{"formula": "Ca3 N2 O1 Zn1", "sg": "#123", "case": "T = 600 K", "xc": "r2SCAN meta-GGA", "frequency below which heat is carried in 100 nm grains (50%) [cm-1]": 111, "frequency below which heat is carried in 100 nm grains (90%) [cm-1]": 336}
{"formula": "Ba2 S8 Sn3", "sg": "#12", "case": "T = 600 K", "xc": "r²SCAN+rVV10", "frequency below which heat is carried in 100 nm grains (50%) [cm-1]": 37, "frequency below which heat is carried in 100 nm grains (90%) [cm-1]": 108}
{"formula": "AgInGeSe4", "sg": "I-4", "case": "at 600 K", "xc": "r²SCAN+rVV10", "frequency below which heat is carried in 100 nm grains (50%) [cm-1]": 29, "frequency below which heat is carried in 100 nm grains (90%) [cm-1]": 58}
{"formula": "Ru2CrGe", "sg": "Fm-3m", "case": "at 600 K", "xc": "r2SCAN meta-GGA", "frequency below which heat is carried in 100 nm grains (50%) [cm-1]": 158, "frequency below which heat is carried in 100 nm grains (90%) [cm-1]": 219}
{"formula": "corundum-type Rh2O3", "case": "T = 300 K", "xc": "r2SCAN meta-GGA", "frequency below which heat is carried in 100 nm grains (50%) [cm-1]": 142, "frequency below which heat is carried in 100 nm grains (90%) [cm-1]": 247}
{"formula": "B2 Ba1 Ge1 Se6", "sg": "#1", "case": "T = 600 K", "xc": "r2SCAN meta-GGA", "frequency below which heat is carried in 100 nm grains (50%) [cm-1]": 38, "frequency below which heat is carried in 100 nm grains (90%) [cm-1]": 131}
{"formula": "B2 O6 Sc1 Y1", "sg": "#148", "case": "T = 600 K", "xc": "r2SCAN meta-GGA", "frequency below which heat is carried in 100 nm grains (50%) [cm-1]": 104, "frequency below which heat is carried in 100 nm grains (90%) [cm-1]": 289}
{"formula": "Mg1 Si1 Sr1", "sg": "#62", "case": "T = 300 K", "xc": "r2SCAN meta-GGA", "frequency below which heat is carried in 100 nm grains (50%) [cm-1]": 65, "frequency below which heat is carried in 100 nm grains (90%) [cm-1]": 196}
{"formula": "Ho2 Se3", "sg": "#70", "case": "T = 300 K", "xc": "r²SCAN+rVV10", "frequency below which heat is carried in 100 nm grains (50%) [cm-1]": 41, "frequency below which heat is carried in 100 nm grains (90%) [cm-1]": 96}
{"formula": "Ag1 F8 Ni2 Zn1", "sg": "#12", "case": "T = 300 K", "xc": "r²SCAN+U", "frequency below which heat is carried in 100 nm grains (50%) [cm-1]": 83, "frequency below which heat is carried in 100 nm grains (90%) [cm-1]": 213}
{"formula": "Bi1 F1 Mg1 Sr1", "sg": "#129", "case": "T = 600 K", "xc": "r²SCAN+rVV10", "frequency below which heat is carried in 100 nm grains (50%) [cm-1]": 54, "frequency below which heat is carried in 100 nm grains (90%) [cm-1]": 218}
{"formula": "marcasite-type RuP2", "case": "T = 600 K", "xc": "r2SCAN meta-GGA", "frequency below which heat is carried in 100 nm grains (50%) [cm-1]": 155, "frequency below which heat is carried in 100 nm grains (90%) [cm-1]": 312}